First-principles data

PZT 50/50 [Pmm2] was studied in PBE (remark: doubtful), where its hole mass (harmonic mean over directions) equals 0.534 m_e.
GeSi5N8 [Pm] (+1% uniaxial strain along [010]) was studied in GFN1-xTB (tight binding), where its hole mass (harmonic mean over directions) equals 1.817 m_e, its energy relative to the unstrained cell equals 1.127 meV/atom and its uniaxial stress, positive in tension equals 3.092 GPa.